[r²SCAN] La2NiAl10 (I4/mmm): resistivity–mean free path product along the worst axis = 49.3 ×10⁻¹⁶ Ω m²